{"formula": "TaVCdBr6", "sg": "Cm", "xc": "LDA", "remark": "doubtful: it includes the strain energy of another functional's geometry", "energy of mixing from V2CdBr6 and Ta2CdBr6 in the C2/m structure [meV/atom]": 32.59}